[r2SCAN with HSE06 band edges] Pb3ZrTi2O9 [Cm, No. 8], Pb_Zr center, in the growth that favours it most: formation energy at the VBM for charge state +2 = 1.87 eV, formation energy at the VBM for charge state 0 = 0.88 eV
[r2SCAN+rVV10 shifted to the HSE06 gap] Ag2U3S8 [C2/m, No. 12]: refractive index at 589 nm in a direction 16° from the a axis = 3.04, index of refraction along b at a wavelength of 589 nm = 3.13, RI at 589 nm (22° from the c axis) = 3.45
[r2SCAN] Y5AlSi2 [I4/mcm]: ρλ along the worst axis = 66.8 ×10⁻¹⁶ Ω m²
[HSE06] scheelite-type ScVO4, Fe_Sc center (remark: further charges may be stable): charge-state transition level (0/3+) referenced to the VBM = 0.51 eV, charge-state transition level (0/3+) under the CBM = 3.46 eV
[r2SCAN with HSE06 band edges] Ca2LaNbO6 [R3], La on Nb's site, in the growth that favours it most (remark: further charges may be stable): formation energy at the VBM for charge state -1 = 4.49 eV, formation energy at the VBM for charge state -2 = 5.82 eV
[r2SCAN] LaRuSbO6 [P312, No. 149]: separation of the two highest valence bands in the VBM spin channel = 0.58 eV
[r2SCAN with HSE06 band edges] Hf3N4 [C2/m], Nb on Hf's site, site 4i at 0.23 0 0.73, in the growth that favours it most (remark: further charges may be stable): formation energy for E_F in the middle of the band gap = -0.42 eV
[HSE06] MgCo3FeO8 [C2/m]: size of the largest magnetic moment inside any iron atomic sphere = 4.07 μ_B, size of the largest magnetic moment inside any cobalt atomic sphere = 1.04 μ_B, size of the largest magnetic moment inside any oxygen atomic sphere = 0.12 μ_B
[r2SCAN+SOC] C8H6CdCl2N4 [Cmcm, No. 63]: undoped Seebeck coefficient at 900 K in the density-of-states scattering model = -751 μV K⁻¹
[r2SCAN+rVV10] Ba2Rh2Ga [R-3m]: V_zz(Ba) = -3.11 ×10²¹ V/m², EFG asymmetry parameter η at the Ba site = 0.00, magnitude of C_Q(Ba) = 17.8 MHz, highest nuclear quadrupole resonance frequency of barium = 8.89 MHz, V_zz(Rh) = 11.5 ×10²¹ V/m², EFG asymmetry parameter η at the Rh site = 0.00
[r2SCAN with HSE06 band edges] Ba6SnNb4O18 [R-3m, No. 166], Sn_Nb center, site 6c at 0 0 0.28, in the growth that favours it most: formation energy for E_F in the middle of the band gap = -0.05 eV
[vdW-DF3-opt2] body-centered cubic Li: stiffness matrix element C33 = 15.0 GPa
[r2SCAN+SOC] MnCo2ZnC [P4/mmm, No. 123]: orbital contribution to the Zn magnetic moment with spins oriented along the a axis = -0.002 μ_B, orbital contribution to the C magnetic moment with spins oriented along the a axis = 0.001 μ_B
[r2SCAN+SOC] InCrCl6 [C2]: orbital moment per Cr atom for M ∥ [0.13 0 1] = -0.016 μ_B, orbital moment per Cr atom for M ∥ [0.99 1 0.20] = -0.016 μ_B
[r2SCAN shifted to the HSE06 gap] CsRbBiF6 [P-31c, No. 163]: Δn(λ → ∞) = 0.026, optical anisotropy Δn (589 nm) = 0.018, photon energy at which the direct absorption coefficient reaches 1 μm⁻¹ = 1.59 eV
[r2SCAN] CaCo on a SiO2 substrate (remark: a learned potential made the glass; the effective work function missed its lab check): W_sep (unrelaxed) = 1.765 J/m^2
[r2SCAN+SOC] AlSiP [R3m]: intrinsic carrier conc. (T = 600 K) = 1.9e+14 per cm³
[r2SCAN] Sr4Au2Zn [R-3m]: lowest plasmon excitation energy = 3.99 eV, extent of the optically clear region above the plasmon energy = 0.00 eV
[HSE06] Y5ScN6 [C2/m], N vacancy, site 8j at 0.24 0.34 0.75: charge-state transition level (2+/3+) referenced to the VBM = 0.30 eV, charge-state transition level (2+/3+) under the CBM = 0.76 eV
[r2SCAN] Rh2InP [Pmmn, No. 59]: visible light transmission (VLT) through a 10 nm film = 27 %
[DD-RSH-CAM] Si-I, Se_Si center (remark: further charges may be stable): ZPL position for electron capture by a center of charge +2 = 0.65 eV, E_rel (e⁻ capture at q = +2) = 0.08 eV, average phonon energy for electron capture in charge state +2 = 42 meV, PL peak position for radiative electron capture by the +2 charge state = 0.57 eV, emission FWHM at 300 K for electron capture in charge state +2 = 0.16 eV
[r2SCAN+rVV10] BaLaAuSe3 [P21/m, No. 11], Mössbauer signal from 197Au nuclei: quadrupolar splitting for Au = 1.18 mm/s, V_zz(Au) = 11.0 ×10²¹ V/m², EFG asymmetry parameter η at the Au site = 0.21
[HSE06+SOC] Bi2Se3 [P21/m, No. 11]: intrinsic carrier conc. (T = 300 K) = 9.6e+13 per cm³
[HSE06+SOC] CsPdCl3 [Ibam, No. 72], hole carriers (remark: The holes are so heavy that they may hop rather than move in bands, which the calculation assumes): maximum power factor divided by relaxation time at 300 K = 4.0 ×10¹⁰ W/(m K² s), maximum power factor divided by relaxation time at 600 K = 4.0 ×10¹⁰ W/(m K² s), maximum power factor divided by relaxation time at 900 K = 4.0 ×10¹⁰ W/(m K² s)